Simulation summary

## cubic Ba₃CaNi (Pm3̄m)
r²SCAN results
density of states at the Fermi level: 0.68 per eV per atom

## triclinic RbK₂PuI₈ (P1̄)
r2SCAN+U results
density of states at the Fermi level: 0.37 per eV per atom